KVBr2F4 (C2/m, no. 12) by r²SCAN+rVV10 shifted to the HSE06 gap → refractive index at 589 nm for light polarized at 5° to a 2.07, refractive index n_b at 589 nm 1.72, refractive index at 589 nm for light polarized nearly perpendicular to the ab plane 2.02
La4PdIn (F-43m) by r2SCAN meta-GGA → average volume per atom 31.4 Å³ per atom
Y2CoSi3 (Fmmm, no. 69) by r2SCAN meta-GGA → maximum ρλ over the transport axes 47.4 ×10⁻¹⁶ Ω m²
SrCaPb (Pnma, no. 62) by r²SCAN shifted to the HSE06 gap + SOC → n (E ∥ a, λ = 589 nm) 3.66, refractive index n_b at 589 nm 3.46, refractive index n_c at 589 nm 3.81
Ag2BiSbTe4 (P2/m, no. 10) by HSE06 hybrid DFT → theoretical electronic band gap E_g with SOC included 0.00 eV
InSnSe (P-3m1) by r²SCAN+rVV10 → V_zz at the In nucleus -8.99 ×10²¹ V/m², (V_xx − V_yy)/V_zz at the In site 0.00, absolute value of the nuclear quadrupole coupling constant of indium 168 MHz, In NQR frequency ν_NQR (highest line) 28.0 MHz, V_zz at the Sn nucleus 3.75 ×10²¹ V/m², (V_xx − V_yy)/V_zz at the Sn site 0.00
ordered Sc3In0.75Al0.25 (P4/mmm, no. 123) by r2SCAN meta-GGA → heat of formation -0.34 eV atom⁻¹
La2Cu4AuSn3 (P-4m2, no. 115) by r2SCAN meta-GGA → average Bader volume of La 23.0 Å³, average Bader volume of Cu 16.3 Å³, average Bader volume of Au 24.2 Å³, average Bader volume of Sn 24.6 Å³
LaPdPtIn (R3m) by r2SCAN meta-GGA → DOS(E_F) (with SOC) 0.51 per eV per atom
Sr2NiZn6 (P-3m1) by r2SCAN meta-GGA → absolute value of the nuclear quadrupole coupling constant of nickel 3.28 MHz, Ni NQR frequency ν_NQR (highest line) 1.64 MHz, V_zz at the Zn nucleus -3.50 ×10²¹ V/m², (V_xx − V_yy)/V_zz at the Zn site 0.25, absolute value of the nuclear quadrupole coupling constant of zinc 10.3 MHz, Zn NQR frequency ν_NQR (highest line) 3.06 MHz
KNaVO3 (C2/c, no. 15) by r²SCAN+U shifted to the HSE06 gap → direct absorption onset at α = 1 μm⁻¹ 3.33 eV, theoretical E_onset − E_g 0.10 eV, direct absorption onset at α = 10 μm⁻¹ 4.40 eV, optical absorption coefficient for vertical transitions at a wavelength of 589 nm 0.00 per μm, ideal solar conversion efficiency of a 0.5 micron thick PV cell without phonon-assisted absorption 1.4 %
CsPaSe3 (Pm-3m) by r²SCAN+rVV10 shifted to the HSE06 gap → RI (long-wavelength limit) 2.86, electronic dielectric constant 8.20, RI at 589 nm 2.66, direct absorption onset at α = 1 μm⁻¹ 1.58 eV, theoretical E_onset − E_g 0.00 eV, direct absorption onset at α = 10 μm⁻¹ 1.63 eV
C12H2AgCl2N4 (P2/c, no. 13) by r²SCAN+rVV10 → real dielectric function ε_1(633 nm) 2.9, optical dielectric constant (imaginary part, 633 nm) 0.56
Sc3Ni3Zn8 (Immm, no. 71) by r2SCAN meta-GGA → heat of formation -0.33 eV atom⁻¹
Er6Cu16Al7 (Fm-3m, no. 225) by r2SCAN meta-GGA → nearest-neighbour Cu–Al distance 2.49 Å, nearest-neighbour Er–Cu distance 2.91 Å
kappa-phase Hf9Mo4Fe by r2SCAN meta-GGA → abs(m_spin) on Fe (SOC) 0.84 Bohr magnetons, total spin mag. moment incl. SO coupling 0.86 μB per formula unit
AgAu5Sb6 (C2/m, no. 12) by r2SCAN meta-GGA → average Bader volume of Ag 21.1 Å³, average Bader volume of Au 23.8 Å³, average Bader volume of Sb 23.2 Å³
ZrAg2Zn9 (R-3m) by r2SCAN meta-GGA (remark: metallic, and in good metals electrons carry most of the heat) → K/G 3.35, longitudinal speed of sound 4.22 km s⁻¹, v_t 1.95 km s⁻¹, Debye-averaged speed of sound 2.20 km s⁻¹, T_Debye 264 K, κ_L,min 0.74 W/(m·K)
Ti6ZnSe2 (P-62m, no. 189) by r2SCAN meta-GGA → V_zz at the Zn nucleus -3.88 ×10²¹ V/m², (V_xx − V_yy)/V_zz at the Zn site 0.00, absolute value of the nuclear quadrupole coupling constant of zinc 11.5 MHz, Zn NQR frequency ν_NQR (highest line) 3.44 MHz, V_zz at the Se nucleus -0.09 ×10²¹ V/m², (V_xx − V_yy)/V_zz at the Se site 0.00
BaSr7Mn3Ti5O24 (Cm, no. 8) by r²SCAN+U → nearest-neighbour Mn–O distance 1.90 Å, nearest-neighbour Ti–O distance 1.92 Å, nearest-neighbour Sr–O distance 2.66 Å, nearest-neighbour Ba–O distance 2.77 Å
Eu2Mg3H10 (C2/m) by r2SCAN meta-GGA → conduction-band effective mass 0.69 m0
PuNi3-type GdFe3 (R-3m, no. 166), Gd-155 Moessbauer spectrometry by r2SCAN meta-GGA → mean IS (vs. SmPd3 source) 0.15 mm/s
Ti7Ga2 (P-3m1, no. 164) by r2SCAN meta-GGA → avg. Im ε_inter for λ from 800 to 2500 nm 38
MgAg3Zn4 (Immm, no. 71) by r2SCAN meta-GGA → imaginary part of the interband dielectric function at 0.5 eV 41, imaginary part of the interband dielectric function at 0.75 eV 15, imaginary part of the interband dielectric function at 1 eV 14, imaginary part of the interband dielectric function at 1.25 eV 17, imaginary part of the interband dielectric function at 1.5 eV 19, imaginary part of the interband dielectric function at 2 eV 14